Computed values

Calculations on a defect pair of a Ta atom occupying a Hf lattice site and a S atom occupying an O lattice site (Ta_Hf–S_O) in monoclinic hafnium oxide [P21/c, No. 14] (charge 0, spin 1/2, on the O site with 3 Hf at a mean 2.08 Å, about C1 symmetry, nucleus: S with 1 Ta at 2.32 Å, 2 Hf at 2.38 to 2.53 Å and 1 O at 2.66 Å, part of the defect, 2.32 Å from the atom with the most spin) with DD-PBE0 on HSE06 geometries (remark: the sign means little, as η is near 1) yield a CQ(³³S) of -6.70 MHz.